DFT results

| formula | symmetry | system | functional | remark | smallest-magnitude principal value of the ²⁷Al hyperfine tensor [MHz] | intermediate-magnitude principal component of A(²⁷Al) [MHz] | largest-magnitude principal value of the ²⁷Al hyperfine tensor [MHz] |
|---|---|---|---|---|---|---|---|
| α-Al2O3 | R-3c | N on O's site next to N on O's site, charge -1, spin 1/2, about C1 symmetry, nucleus: Al with 5 O at 1.87 to 1.98 Å and 1 N at 1.88 Å, 1.88 Å from the atom with the most spin | HSE | the isotropic part lacks core polarization | -14.7 | -18.9 | -19.5 |
| 2H-aluminum nitride | - | N_Al, charge +1, spin 1/2, about Cs symmetry, nucleus: Al with 4 N at 1.85 to 1.98 Å, 2.8 Å from the atom with the most spin, mean of 2 alike | HSE | the isotropic part lacks core polarization | 29.5 | 29.9 | 39.8 |
| quartz (silica) | P3_221 | nearest-neighbor C_Si–Al_Si pair, charge +1, spin 1, about C1 symmetry, nucleus: Al with 4 O at 1.68 to 1.81 Å, part of the defect, 3.56 Å from the atom with the most spin | HSE | the isotropic part lacks core polarization | -13.0 | -13.4 | -14.3 |
| diamond cubic silicon | - | nearest-neighbor Fe_i–Al_Si pair, charge +1, spin 2, about Cs symmetry, nucleus: Al with 4 Si at 2.37 to 2.51 Å and 1 Fe at 2.45 Å, part of the defect, 2.45 Å from the atom with the most spin | HSE | the isotropic part lacks core polarization | -2.27 | -5.59 | -8.34 |
| zincite (zinc oxide) | - | nearest-neighbor V_Zn–Al_Zn pair, charge 0, spin 1/2, about C1 symmetry, nucleus: Al with 4 O at 1.73 to 1.80 Å, part of the defect, 5.26 Å from the atom with the most spin | HSE | the isotropic part lacks core polarization | 0.10 | -0.29 | -0.32 |
| InGaZnO4 (IGZO) | P2/m | nearest-neighbor Zn_Ga–Al_Ga pair, Ga and Zn ordered in rows, charge 0, spin 1/2, about Cs symmetry, nucleus: Al with 5 O at 1.81 to 1.93 Å, part of the defect, 1.84 Å from the atom with the most spin | HSE | the isotropic part lacks core polarization | -24.0 | -26.9 | -27.1 |
| rutile germanium dioxide | - | Al_Ge, charge 0, spin 1/2, about Cs symmetry, nucleus: Al with 6 O at 1.83 to 1.97 Å, part of the defect, 1.97 Å from the atom with the most spin | HSE | the isotropic part lacks core polarization | -12.3 | -15.1 | -15.2 |